Computed values

Within HSE06 on r2SCAN+rVV10 geometries, Mg/Hf co-doped zinc-blende GaN (8.33% Mg and 8.33% Hf, as fractions of cation sites) (zero pressure, one Ga₄₀Mg₄Hf₄N₄₈ SQS) (remark: not checked against measurements) is found to have an energy relative to the wurtzite phase of 23.2 meV per formula unit.
Within PBE0-D3(BJ)//ωB97X-D3(BJ), the gas-phase dissociative electron attachment e⁻ + LaBr3 → LaBr2 + Br⁻ (remark: not checked against measurements) is found to have a thermochemical threshold energy at 0 K of 1.37 eV.
Within ωB97X-D3(BJ), gaseous InCl2I (name: dichloroiodoindium) is found to have a In-Cl distance (center to ligand) of 2.292 Å, a In-I distance of 2.578 Å, a Cl-In-Cl angle of 116 degrees and a Cl-In-I angle of 122 degrees.
Within r²SCAN, wurtzite GaN with Gd on 16.7% of the cation sites ((0001) film at +3% biaxial strain, one quasi-random Ga40Gd8N48 cell, uniform polarization reversal through the layered hexagonal structure) (remark: not checked against measurements) is found to have a switching barrier of 340.2 meV per formula unit and an energy of the reversed state relative to the start, with the dopants left in place of 1.2 meV per formula unit.
Within r2SCAN-D4//ωB97X-D3(BJ), the gas-phase dissociative electron attachment e⁻ + As(tBu) → As⁻ + tBu (remark: not checked against measurements) is found to have a thermochemical threshold energy at 0 K of 1.09 eV.
an antiparallel bilayer of PtSe2 on HfS2 in AbC AcB stacking (sites lettered from the bottom, anions in capitals, strained to a common lattice) was studied in optB86b-vdW (remark: not checked against measurements; sensitive to the choice of valence shells), where its interlayer spacing between the facing atomic planes equals 3.029 Å.
Within ωB97M-V//ωB97X-D3(BJ), the gas-phase formation of WH(O)₂Cl and SiH₃SiH₂Cl from WO₂Cl₂ and Si₂H₆ via ligand exchange (remark: not checked against measurements) is found to have a reaction enthalpy at 298 K of 36.6 kJ/mol, a Gibbs energy of reaction at 100 °C and 1 bar of 27.5 kJ/mol, a Gibbs energy of reaction at 200 °C and 1 bar of 25.2 kJ/mol, a Gibbs energy of reaction at 300 °C and 1 bar of 23.0 kJ/mol and a Gibbs energy of reaction at 400 °C and 1 bar of 20.8 kJ/mol.
A surface Ru atom (bonded to 2 H and 9 Ru, and to C of the adsorbate; 0.1 Å above the adsorbate-free surface's top heavy atom) beside reacted 3-hexyne (turned into C6H11 (with H from the slab, on H and Ru)) on Ru(0001), with a full layer of H in fcc hollows (coverage 0.99 per nm²) was studied in r2SCAN+rVV10 (remark: other products may be lower), where its shortest bond length Ru-H equals 1.82 Å, its longest bond length Ru-H equals 1.84 Å, its shortest bond length Ru-Ru equals 2.60 Å, its longest bond length Ru-Ru equals 2.78 Å and its bond length Ru-C (to the adsorbate) equals 2.17 Å.